amorphous Al2O3 with 7.2 OH per nm², reaction O-H* + Hf(NMe2)4 → O-Hf(NMe2)3* + HNMe2 (Hf(NMe2)4 = tetrakis(dimethylamido)hafnium) at a full inhibitor layer of ethanol (bound by EtOH + OH* → C2H5O* + H2O; 5.4 per nm²), less one molecule per cell,, 1.11 nm² cell, gas at 10 Pa
functional: transition-state theory on ωB97M-V//r2SCAN+rVV10
remark: not checked against measurements; from a constrained structure, not a true saddle; one patch of a glass that a learned potential made; the slab has a lower form; with estimated vibrations
lg(r$_{net}$ / s⁻¹) per site, competing pathways excluded, T = 150 °C: -11.9
lg(r$_{net}$ / s⁻¹) per site, competing pathways excluded, T = 250 °C: -10.7
lg(r$_{net}$ / s⁻¹) per site, competing pathways excluded, T = 350 °C: -9.8